Ga5AlP3As3 (space group #156) by PET-MAD-S 1.6 (machine-learned potential) -> Voigt–Reuss–Hill shear modulus 44.52 GPa, polycrystalline Young's modulus (Hill) 110.4 GPa, elastic stiffness constant C11 137.8 GPa, elastic stiffness constant C12 41.52 GPa, elastic stiffness constant C13 32.60 GPa, elastic stiffness constant C33 147.7 GPa
Ag2GaBSeS3 (space group #1) by r2SCAN -> ΔEf -0.46 eV atom⁻¹
Mg2Zn3O5 (space group I-4m2), at 1.5 GPa by PET-OMAD-S+D3(BJ) (machine-learned potential) -> lattice thermal conductivity (κxx + κyy + κzz)/3 at 300 K 25.23 W/mK, phonon thermal conductivity κph in the plane normal to c at 300 K 30.20 W/mK, isotropic average of the lattice thermal conductivity tensor at 300 K in the absence of isotopic disorder 26.95 W/mK
intermetallic BaCaMg2In2 (space group #164) by PET-OMat-S (machine-learned potential) (remark: without LO-TO splitting) -> highest optical phonon frequency at Γ 227 1/cm
calcium platinum selenide (Ca2PtSe) (space group #123) by r2SCAN (remark: without LO-TO splitting) -> highest optical phonon frequency at Γ 204 1/cm
gold cadmium iodide (Au2CdI4) (space group #111), in the Ag2CdI4 lattice by r2SCAN -> calculated smallest valence-to-conduction band gap at the same k-point 1.231 eV
Mo4Rh (space group R-3m) by r²SCAN+SOC -> ΔEf 0.10 eV atom⁻¹
zirconium rhodium arsenide (ZrRhAs) (space group #216) by PBEsol -> bulk modulus K 164 GPa
intermetallic WNi2Al3 (space group #123) by HSE06 -> D(E) averaged from about 0.2 eV below to about 0.2 eV above EF 0.251 states/eV per atom
intermetallic KRb3Sr4Bi4 (space group #107), under biaxial strain of +3.6% in the (001) plane, other dimensions fixed by r2SCAN (remark: without LO-TO splitting) -> highest optical phonon frequency at Γ 136 1/cm
Ce2N2Te (space group P-3m1) by WC -> CBM effective mass 1.77 mₑ
MgInNO (space group #26) by HISS+SOC -> calculated smallest valence-to-conduction band gap at the same k-point 2.627 eV, hole effective mass (harmonic mean over directions) 1.417 mₑ
SrBa (space group Pm-3m) by PBEsol (remark: doubtful: two programs disagree under PBEsol) -> room-temperature resistivity 30.0 μΩ-cm
Ir4Sb4TeSe3 (space group #146) by r2SCAN -> V/N 20.7 Å^3/atom
HgGaAlTe2Se2 (space group #5) by PBEsol -> bulk modulus K 34 GPa
yttrium gold nickel germanide (YAuNiGe2) (space group #119) by PBEsol (remark: without LO-TO splitting) -> highest optical phonon frequency at Γ 278 1/cm